Calculations on RhCuAl6 in Cmmm with r2SCAN yield a density of electronic states g(E) within roughly 0.2 eV on either side of the Fermi level of 0.367 states/eV per atom.
With HSE06, we obtain for LiCaAs in P4/nmm a theoretical energy band gap of 1.78 eV.
Calculations on InCu2Sb in R-3m with r2SCAN yield a lowest Γ-point phonon frequency excluding acoustic modes (imaginary reported as negative) of 87.31 cm^-1.
Calculations on Ba2Zn3CdO6 in C2 with WC yield a formation energy referenced to the Immm phases of BaZn2O3 and BaCd2O3 of 17.98 meV per atom.
Calculations on Li5AgCu4 in Cmmm (uniaxial [100] strain of -2.25%, laterally clamped) with MACE-MPA-0 (machine-learned potential) (remark: without LO-TO splitting) yield a highest optical phonon frequency at Γ of 416 cm^-1.
Calculations on RuTeSe in Pmn21 with r2SCAN yield a theoretical energy band gap of 0.71 eV.
With HSE06, we obtain for WRu2Cu in P4/mmm a density of electronic states g(E) within roughly 0.2 eV on either side of the Fermi level of 0.909 states/eV per atom and an average Fermi velocity of 4.618 10⁵ m/s.
Calculations on CsRbH2Cl4 in I422 with r2SCAN yield an electron band mass of 0.44 mₑ.
Calculations on Cs2Rb2AuIBr2 in Cmmm with PBE0 yield a theoretical energy band gap of 4.69 eV.
With PBEsol, we obtain for CaMgO2 in Pmmn (remark: without LO-TO splitting) a highest optical phonon frequency at Γ of 528 cm^-1.
Calculations on Sc4SiSeS2 in P2/m with rSCAN yield a density of electronic states g(E) within roughly 0.2 eV on either side of the Fermi level of 0.387 states/eV per atom.
With PET-OMAD-S+D3(BJ) (machine-learned potential), we obtain for Ag3AuSe2 in R32 a single-crystal elastic constant C11 of 93.56 GPa, a single-crystal elastic constant C12 of 85.81 GPa, a single-crystal elastic constant C13 of 29.19 GPa, a single-crystal elastic constant C33 of 92.09 GPa and a single-crystal elastic constant C44 of -3.49 GPa.
Calculations on TiAgAl in Immm with AM05 yield a density of electronic states g(E) within roughly 0.2 eV on either side of the Fermi level of 0.904 states/eV per atom.
With PBEsol, we obtain for MoRuRhSi in I4/mmm a bulk modulus B of 289 GPa.
With PBEsol, we obtain for CsLiCu2Br4 in I222 (ε_[100] = -0.5%, uniaxial) a V/N of 30.9 Å³/atom.
With PBEsol, we obtain for KAuC2 in P42/mmc (biaxial ε_∥ = +1.2%, (001) plane) a lowest Γ-point phonon frequency excluding acoustic modes (imaginary reported as negative) of 23.70 cm^-1, an ε_∞ (isotropic average) of 4.181, a long-wavelength index of refraction (isotropic average) of 2.045 and a n_e − n_o of -0.345.